Computed values

When ThNi₂(021) in Cmmm, no. 65 (nonmagnetic calculation) is calculated with r²SCAN, the E_vac − EF is 3.22 eV.
When Ho₄AlS₂(130) in Cmcm, no. 63 is calculated with r2SCAN+rVV10, the E_vac − EF is 3.32 eV.
We ran r²SCAN on FePt₅(131) in Cmmm, no. 65 and found that its E_vac − EF is 5.44 eV.
When Ru₃PdGa₄(001) in P4/mmm, no. 123 is calculated with r²SCAN, the E_vac − EF is 3.76 eV.
When Sc₆Au₅Cd(112) in Cmmm, no. 65 is calculated with r²SCAN, the E_vac − EF is 3.56 eV.
When MnCoSi₂(201̄) in P2₁, no. 4 is calculated with r²SCAN, the E_vac − EF is 4.47 eV.
When the (111) surface of Zr5Rh in Cmcm is calculated with r²SCAN, the E_vac − EF is 3.50 eV.
When In₂BiSe(103) in I4₁/amd, no. 141 is calculated with r2SCAN+rVV10, the E_vac − EF is 4.44 eV.
We ran r²SCAN on MnNi₂(118) in I4₁/amd, no. 141 and found that its E_vac − EF is 4.45 eV.
We ran r²SCAN on Na₂MnTiS₄(201̄) in P2/m, no. 10 and found that its E_vac − EF is 3.53 eV.
When the (331) surface of HfTiRu2 in Fm-3m is calculated with r²SCAN, the E_vac − EF is 3.99 eV.
We ran r²SCAN on FeAl₆(101) in Cmcm, no. 63 (nonmagnetic calculation) and found that its E_vac − EF is 4.25 eV.
When the (10-10) surface of V2PtC in P63/mmc is calculated with r²SCAN, the E_vac − EF is 4.70 eV.
When the (331) surface of Rh in Fm-3m is calculated with r²SCAN, the E_vac − EF is 4.67 eV. When Rh (fcc, Fm-3m) is measured, the work function is 4.98 eV (298 K).
When the (001) surface of Mg3Ag7Hg2 in C2/m is calculated with r²SCAN, the E_vac − EF is 4.10 eV.
When the (310) surface of SrCo4B4 in P42/n is calculated with r²SCAN, the E_vac − EF is 3.71 eV.